Within r²SCAN, the Na<sub>Ca</sub> defect (8-fold site) in Ca<sub>2</sub>Ir<sub>2</sub>GaSi in No. 99 (1 of 8 replaced) is found to have a substitution energy of 0.94 eV.
Within rVV10, the Ga<sub>Si</sub> defect in akimotoite (MgSiO<sub>3</sub>) in No. 148 (1 of 8 replaced) (remark: doubtful: it includes the strain energy of another functional's geometry) is found to have a substitution energy of 4.67 eV.
The B<sub>C</sub> defect in Ta<sub>4</sub>GaAlC<sub>2</sub> in No. 187 (1 of 8 replaced) was studied in SOGGA (remark: doubtful: it includes the strain energy of another functional's geometry), where its substitution energy equals 0.18 eV.
Nb substituting for Ga in V2GaC in P63/mmc (1 in 8) was studied in r²SCAN, where its substitution energy equals 0.70 eV.
Within SCAN+rVV10, the Br<sub>S</sub> defect (site 1 of 2) in La<sub>4</sub>PtSeS<sub>2</sub> in No. 10 (1 of 8 replaced) (remark: doubtful: it includes the strain energy of another functional's geometry) is found to have a substitution energy of 1.50 eV.
The In<sub>Pb</sub> defect (site 2 of 2) in Pb<sub>6</sub>Se<sub>5</sub> in No. 12 (1 of 18 replaced) was studied in HSE06 (remark: doubtful: it includes the strain energy of another functional's geometry), where its substitution energy equals 0.13 eV.
Within MACE-MPA-0 (machine-learned potential), Pb substituting for Na in NaBaAgSnSe4 in I-4 (1 in 4) is found to have a substitution energy of 1.32 eV.
Within r²SCAN, Ge substituting for Si in Sc2Rh5B2Si in P4/mbm (1 in 4) is found to have a substitution energy of 0.52 eV.